DFT results

According to r2SCAN+U, Ga2UBr6 (P2_1/c) has an electric field gradient Vzz at Ga of -0.51 ×10²¹ V/m², a η of the EFG at Ga of 0.61, an absolute value of the nuclear quadrupole coupling constant of gallium of 2.12 MHz and a highest pure quadrupole resonance frequency of gallium of 1.12 MHz. According to r2SCAN, Y4ScAg (P4/mmm) has an electric field gradient Vzz at Sc of 0.56 ×10²¹ V/m², a η of the EFG at Sc of 0.00, an absolute value of the nuclear quadrupole coupling constant of scandium of 3.00 MHz, a highest pure quadrupole resonance frequency of scandium of 0.642 MHz, an electric field gradient Vzz at Ag of -4.07 ×10²¹ V/m² and a η of the EFG at Ag of 0.00. At the r2SCAN+rVV10 level, Ca2Ge2Bi (Cmmm) shows an electric field gradient Vzz at Ca of -1.13 ×10²¹ V/m², a η of the EFG at Ca of 0.46, an absolute value of the nuclear quadrupole coupling constant of calcium of 1.12 MHz, a highest pure quadrupole resonance frequency of calcium of 0.234 MHz, an electric field gradient Vzz at Ge of -10.5 ×10²¹ V/m² and a η of the EFG at Ge of 0.18. At the r2SCAN level, Nb3In (Pm-3n) shows an electric field gradient Vzz at Nb of 8.28 ×10²¹ V/m², a η of the EFG at Nb of 0.00, an absolute value of the nuclear quadrupole coupling constant of niobium of 64.1 MHz, a highest pure quadrupole resonance frequency of niobium of 10.7 MHz and an electric field gradient Vzz at In of 0.00 ×10²¹ V/m². According to r2SCAN, Zr3In (I4/mmm) has an electric field gradient Vzz at In of 2.86 ×10²¹ V/m², a η of the EFG at In of 0.00, an absolute value of the nuclear quadrupole coupling constant of indium of 53.4 MHz and a highest pure quadrupole resonance frequency of indium of 8.91 MHz. According to r2SCAN, Ag2GaAl (C2/c) has an electric field gradient Vzz at Al of -1.67 ×10²¹ V/m², a η of the EFG at Al of 0.37, an absolute value of the nuclear quadrupole coupling constant of aluminum of 5.90 MHz and a highest pure quadrupole resonance frequency of aluminum of 1.73 MHz. According to r2SCAN, Tl3V5O14 (P31m) has an electric field gradient Vzz at Tl of 5.12 ×10²¹ V/m² and a η of the EFG at Tl of 0.74. At the r2SCAN level, Rb2PbIn2O6 (C2/m) shows an electric field gradient Vzz at Rb of -10.4 ×10²¹ V/m², a η of the EFG at Rb of 0.03, an absolute value of the nuclear quadrupole coupling constant of rubidium of 33.5 MHz, a highest pure quadrupole resonance frequency of rubidium of 16.7 MHz, an electric field gradient Vzz at Pb of 16.7 ×10²¹ V/m² and a η of the EFG at Pb of 0.09. At the r2SCAN level, V5Mn4P4 (I4/m) shows an electric field gradient Vzz at Mn of 1.27 ×10²¹ V/m², a η of the EFG at Mn of 0.48, an absolute value of the nuclear quadrupole coupling constant of manganese of 10.2 MHz, a highest pure quadrupole resonance frequency of manganese of 2.93 MHz, an electric field gradient Vzz at P of 2.39 ×10²¹ V/m² and a η of the EFG at P of 0.15. At the r2SCAN level, HfZrAg3 (P4/nmm) shows an electric field gradient Vzz at Hf of 13.6 ×10²¹ V/m², a η of the EFG at Hf of 0.00, an absolute value of the nuclear quadrupole coupling constant of hafnium of 1106 MHz, a highest pure quadrupole resonance frequency of hafnium of 237 MHz, an electric field gradient Vzz at Zr of 4.90 ×10²¹ V/m² and a η of the EFG at Zr of 0.00. According to r2SCAN+rVV10, Ag2Bi2Al2S3Cl8 (P-62c) has an electric field gradient Vzz at Bi of -37.5 ×10²¹ V/m², a η of the EFG at Bi of 0.00, an absolute value of the nuclear quadrupole coupling constant of bismuth of 382 MHz, a highest pure quadrupole resonance frequency of bismuth of 63.7 MHz, an electric field gradient Vzz at Al of -1.11 ×10²¹ V/m² and a η of the EFG at Al of 0.00. At the r2SCAN level, Ag2AuZn8 (C2/m) shows an electric field gradient Vzz at Ag of 7.40 ×10²¹ V/m² and a η of the EFG at Ag of 0.00. At the r2SCAN level, HfGa3 (I4/mmm) shows an electric field gradient Vzz at Hf of -0.63 ×10²¹ V/m², a η of the EFG at Hf of 0.00, an absolute value of the nuclear quadrupole coupling constant of hafnium of 51.6 MHz and a highest pure quadrupole resonance frequency of hafnium of 11.1 MHz. According to r2SCAN+rVV10, Tl2MgSnCl6 (P21/c) has an electric field gradient Vzz at Sn of -0.90 ×10²¹ V/m² and a η of the EFG at Sn of 0.36. At the r2SCAN level, WNi9Al2 (P4/mmm) shows an electric field gradient Vzz at W of 4.90 ×10²¹ V/m², a η of the EFG at W of 0.00, an electric field gradient Vzz at Al of 0.16 ×10²¹ V/m², a η of the EFG at Al of 0.00, an absolute value of the nuclear quadrupole coupling constant of aluminum of 0.572 MHz and a highest pure quadrupole resonance frequency of aluminum of 0.172 MHz. According to r2SCAN, Ra2PtThO6 (Fm-3m) has an electric field gradient Vzz at Ra of 0.00 ×10²¹ V/m², an electric field gradient Vzz at Pt of 0.00 ×10²¹ V/m², an electric field gradient Vzz at Th of 0.00 ×10²¹ V/m², an electric field gradient Vzz at O of 9.73 ×10²¹ V/m², a η of the EFG at O of 0.00 and an absolute value of the nuclear quadrupole coupling constant of oxygen of 6.02 MHz.